Q: What does HSE06-D3(BJ)//r2SCAN+rVV10 give for the reaction N-H* + Hf(NMe2)4 → N-Hf(NMe2)3* + HNMe2 (Hf(NMe2)4 = tetrakis(dimethylamido)hafnium) at a full inhibitor layer of 1,2,4-triazole (bound by triazole + NH2* → C2H2N3* + NH3; 3.4 per nm²) on amorphous Si3N4 with 4.3 NH2 and 4.3 NH per nm² (1.16 nm² cell) (remark: not checked against measurements; its edge-sharing tetrahedra may be unusually reactive; one patch of a glass that a learned potential made; the slab has a lower form)?
A: The energy change of reaction from isolated reactants to adsorbed products is 0.22 eV and the reaction energy including product desorption, relative to the separated reactants is -0.37 eV.

Q: What does RPBE//r2SCAN+rVV10 give for the etch step ClF3(g) → Cl (on 3 Co) + 3 F (each on 3 Co) (ClF3 breaking its Cl-F bond) on bare Co(0001) (0.84 nm² cell) (remark: not checked against measurements)?
A: The E(product) − E(separated reactants) is -7.84 eV.